First-principles data

r²SCAN predicts that La3NiSn3 (C2/m) has a net spin moment (with spin-orbit coupling) of 0.97 μB per formula unit.
r²SCAN predicts that BaNi8As4 (I4/m) has a quadrupole coupling size (As) of 36.1 MHz and a highest NQR line (As) of 20.3 MHz.
r2SCAN+SOC predicts that Mo6Mn6C (Fd-3m) has a spin magnetisation of 0.40 T.
r²SCAN predicts that SrRh3Sn2 (P6/mmm) has a width of hyperbolic range of 0.00 eV and a mean interband ε2 from 800 to 2500 nm of 22.
r²SCAN predicts that Hf4TiIn (C2/m) has a site moments (Ti) of 0.81 μB.
r²SCAN gives Rb3VO3S (P21/m) a gap slope with pressure of 28.3 meV/GPa, a calculated gap slope with log volume of -0.67 eV, a calculated least direct gap slope with log volume of -0.55 eV and a hydrostatic bulk modulus of 23.5 GPa.
HSE06 predicts that SrLu2O4 (Fd-3m) has a calculated least direct gap of 5.18 eV, a calculated band gap with spin-orbit coupling of 4.89 eV and a calculated least direct gap with spin-orbit coupling of 5.15 eV.
r²SCAN predicts that SrAl2Ge2O8 (C2/c) has a hole mass (along [10−1]) of 4.3 m_e, a hole mass (along b) of 15 m_e and a hole mass (at 25° from [101]) of 21 m_e.
r²SCAN predicts that Nb3VMo4 (Pmmm) has a mean Bader charge (Nb) of 0.56 e, a mean Bader charge (V) of 0.67 e and a mean Bader charge (Mo) of -0.58 e.
r2SCAN+rVV10 predicts that C11H9N5OS (P-1) has an energy of formation of 0.0 eV/atom.
HSE06 gives In5P3S3 (Pmm2) a calculated band gap of 1.7 eV.
r²SCAN predicts that Zr2NbAl (Cmcm) has a shear modulus of 41.7 GPa, a Young's modulus of 112 GPa, a Poisson ratio of 0.34, a density of 6.34 g/cm³, a hydrostatic bulk modulus of 118 GPa and a universal anisotropy index of 0.40.
r²SCAN gives Hf2Ta3Ge4 (P21/c) a states at the Fermi level of 0.32 per eV per atom.
r2SCAN+rVV10 predicts that CsK2PtO2 (Pnnm) has a mean Bader basin volume (Cs) of 35.0 Å³, a mean Bader basin volume (K) of 19.7 Å³, a mean Bader basin volume (Pt) of 33.2 Å³ and a mean Bader basin volume (O) of 16.9 Å³.
r2SCAN+U gives KCaPuCl6 (P-31c) a volume of 33 Å³/atom.
r2SCAN+rVV10 predicts that La6PSe5 (C2/m) has a resistivity times mean free path along worst axis of 21.0 ×10⁻¹⁶ Ω m².
r²SCAN predicts that VAu7 (Fm-3m) has a unscreened plasma energy of free electrons of 4.82 eV, a plasmonic quality −ε1/ε2 at 633 nm of 1.5, a sunlight absorbed by an opaque piece of 29 %, a daylight through a 10 nm film of 34 % and a mean interband ε2 from 800 to 2500 nm of 54.
r2SCAN+rVV10 predicts that RuI2Br (Ama2) has a resistivity times mean free path along worst axis of 100 ×10⁻¹⁶ Ω m² and a spin polarisation of current of -100 %.
r²SCAN predicts that Ca3ScRh8 (R3m) has a plasma frequency of 4.43 eV, a rms Fermi velocity of 3.73 ×10⁵ m/s, a resistivity times mean free path of 10.4 ×10⁻¹⁶ Ω m², a lowest plasma frequency of 4.26 eV, a highest plasma frequency of 4.51 eV and a resistivity times mean free path along best axis of 10.0 ×10⁻¹⁶ Ω m².
r²SCAN predicts that NbVCu2Ge4 (P4mm) has a quadrupole coupling size (V) of 3.20 MHz, a highest NQR line (V) of 0.685 MHz, a field gradient Vzz (Cu) of 2.10 ×10²¹ V/m², a field gradient's asymmetry (Cu) of 0.05, a quadrupole coupling size (Cu) of 11.2 MHz and a highest NQR line (Cu) of 5.58 MHz.
r²SCAN gives Ni3Pt2 (R-3m) a calculated band gap with spin-orbit coupling of 0.00 eV.
r2SCAN+rVV10 predicts that C14H20BClFeOSn (P-1) has an energy above hull of 173 meV/atom, a cohesive energy of 4.60 eV/atom, a density of 1.88 g/cm³ and a formation energy with spin-orbit coupling of -0.156 eV/atom.
r²SCAN gives Sc8GeAs3Te4 (R-3m) a states at the Fermi level per eV per atom of its element (Te 5p) of 0.071.
r2SCAN+rVV10 predicts that K3AgMg2Cl9 (C2/m) has an energy of formation of -1.9 eV/atom.